Calculated properties

Compound, Space group, Case, Method, Result
α-Ga4GeO8, "C2/m, no. 12", -, r2SCAN, "largest eigenvalue of κ_lat (r2SCAN, phonon BTE, T = 300 K) 22.59 W m⁻¹ K⁻¹"
SmAsO4, "I4_1/a, no. 88", -, r2SCAN, "largest eigenvalue of κ_lat (r2SCAN, phonon BTE, T = 300 K) 9.90 W m⁻¹ K⁻¹"
Hf2Cd3O7, "Cmc2_1, no. 36", -, r2SCAN, "largest eigenvalue of κ_lat (r2SCAN, phonon BTE, T = 300 K) 2.92 W m⁻¹ K⁻¹"
Mg3Te2Se, Cmc21, temperature: 300, r²SCAN+rVV10, "largest eigenvalue of κ_lat (r2SCAN, phonon BTE, T = 300 K) 8.78 W m⁻¹ K⁻¹; r2SCAN-BTE orientationally averaged lattice thermal conductivity at 300 K in the isotopically pure limit 7.97 W m⁻¹ K⁻¹; four-phonon (4ph) share of scattering among the phonons responsible for heat transport at 300 K from the Peierls–Boltzmann equation in r2SCAN 15.5 %; phonon MFP at 50% of cumulative κ_L at 300 K from the Boltzmann transport equation with r2SCAN 99.1 nm; κ_lat along the a axis at 300 K from the phonon Boltzmann equation in r2SCAN 6.97 W m⁻¹ K⁻¹; component of the lattice thermal conductivity tensor along b at 300 K (DFT-r2SCAN, BTE) 7.27 W m⁻¹ K⁻¹"